First-principles data

Calculations on InCuO [Pma2, #28] with SevenNet-l3i5 (machine-learned potential) (remark: doubtful: it includes the strain energy of another functional's geometry) yield a formation energy from the elements of -0.48 eV/atom.

With DFT-PBEsol, we obtain for Pb4GeSn3 [P2, #3] a formation energy from the elements of 0.21 eV/atom.

Calculations on NaLi2F3 [P21/m, #11] with DFT-PBEsol yield a formation energy from the elements of -2.84 eV/atom.

In the lab, AlYO3 (perovskite, Pnma) shows a formation enthalpy of -1813.4 kJ/mol, or -3.7589 eV/atom (298 K). With PW91, we obtain for AlYO3 [P3m1, #156] a formation energy from the elements of -3.07 eV/atom.

With DFT-PBE, we obtain for Ba5Cl2Br8 [P4/n, #85] (remark: doubtful: it includes the strain energy of another functional's geometry) a formation energy from the elements of -2.35 eV/atom.

Calculations on GaAlBAs3 [P3m1] with DFT (LDA) yield a formation energy from the elements of -0.07 eV/atom.

With r2SCAN+rVV10, we obtain for WMo2VSe8 [Pm] (remark: doubtful: it includes the strain energy of another functional's geometry) a formation energy from the elements of -0.62 eV/atom.

With DFT-PBE, we obtain for Hf5NbC3N3 [P3m1, #156] a formation energy from the elements of -1.35 eV/atom.

With PET-OMat-S (machine-learned potential), we obtain for Ni4SiGe3 [Pm] a formation energy from the elements of -0.33 eV/atom.

With PET-OMat-S (machine-learned potential), we obtain for In3GaAl2N6 [P3m1, #156] a formation energy from the elements of -0.45 eV/atom.

Calculations on HfTa [Cmmm, #65] with r2SCAN+SOC yield a formation energy from the elements of 0.19 eV/atom.

With DFT-PBE, we obtain for cubic perovskite BiAlO3 [Pm-3m] (remark: doubtful: it includes the strain energy of another functional's geometry) a formation energy from the elements of -2.00 eV/atom.

With DFT (r2SCAN), we obtain for ZrPd3Si3Ge [Pm, #6] (remark: doubtful: it includes the strain energy of another functional's geometry) a formation energy from the elements of -0.41 eV/atom.

In experiments on GaN (P63mc), the formation enthalpy is -37.7 kcal/mol (standard heat of formation extracted from N2 equilibrium pressure curve, equilibrium N2 pressure). Calculations on gallium nitride [P63/mmc, #194] with MACE-MPA-0 (machine-learned potential) yield a formation energy from the elements of 0.02 eV/atom.

With PET-OMat-S (machine-learned potential), we obtain for SnGe3 [P-4m2, #115] a formation energy from the elements of 0.04 eV/atom.

With PET-OMat-S (machine-learned potential), we obtain for TiMoSe4 [P-6m2, #187] (remark: doubtful: it includes the strain energy of another functional's geometry) a formation energy from the elements of -0.80 eV/atom.